Simulation summary

1. Pm-3m CsAu(110) on F-43m InP(110): r2SCAN+rVV10 with HSE06 band edges valence band offset of CsAu with respect to InP -0.0330 eV, conduction band offset of CsAu with respect to InP -0.345 eV
2. P-4m2 Ga2AsP(100) [zincblende (110)] on Cm ScAl3N4(010) [wurtzite (11-20)]: r2SCAN+rVV10 with HSE06 band edges valence band offset of Ga2AsP with respect to ScAl3N4 1.97 eV, conduction band offset of Ga2AsP with respect to ScAl3N4 -1.31 eV
3. Au2O3(010) covered by PbSe(110): r2SCAN+rVV10 with HSE06 band edges valence band offset of PbSe with respect to Au2O3 1.19 eV, conduction band offset of PbSe with respect to Au2O3 -0.998 eV
4. MgWO4(11-1) covered by HgCdTe2(001) [zincblende (100)]: r2SCAN+rVV10 with HSE06 band edges valence band offset of HgCdTe2 with respect to MgWO4 3.68 eV, conduction band offset of HgCdTe2 with respect to MgWO4 -0.699 eV
5. CuGaSe2(101) covered by cubic CuI(110): r2SCAN+rVV10 with HSE06 band edges valence band offset of CuI with respect to CuGaSe2 0.263 eV, conduction band offset of CuI with respect to CuGaSe2 1.45 eV
6. K2PtCl4(111) covered by CdSiAs2(110): r2SCAN+rVV10 with HSE06 band edges valence band offset of CdSiAs2 with respect to K2PtCl4 1.59 eV, conduction band offset of CdSiAs2 with respect to K2PtCl4 -0.0230 eV
7. Fm-3m NaF(100) on P42/mnm TiO2(100): r2SCAN+rVV10 with HSE06 band edges valence band offset of NaF with respect to TiO2 -0.126 eV, conduction band offset of NaF with respect to TiO2 5.34 eV
8. Nd2O2Te(103) covered by NaBr(110): r2SCAN+rVV10 with HSE06 band edges (remark: 4f levels left out) valence band offset of NaBr with respect to Nd2O2Te -2.83 eV, conduction band offset of NaBr with respect to Nd2O2Te 0.331 eV
9. Ta3N5(001) covered by CaCN2(01-12): r2SCAN+rVV10 with HSE06 band edges valence band offset of CaCN2 with respect to Ta3N5 -1.13 eV, conduction band offset of CaCN2 with respect to Ta3N5 1.49 eV
10. CuGaS2(110) covered by K3AuO(110): r2SCAN+rVV10 with HSE06 band edges valence band offset of K3AuO with respect to CuGaS2 0.780 eV, conduction band offset of K3AuO with respect to CuGaS2 0.00364 eV
11. CsCl(110) covered by Sc4C3(110): r2SCAN+rVV10 with HSE06 band edges valence band offset of Sc4C3 with respect to CsCl 6.09 eV, conduction band offset of Sc4C3 with respect to CsCl 0.467 eV
12. ZnSe(100) covered by LaCuO2(01-12): r2SCAN+rVV10 with HSE06 band edges valence band offset of LaCuO2 with respect to ZnSe -0.934 eV, conduction band offset of LaCuO2 with respect to ZnSe 0.541 eV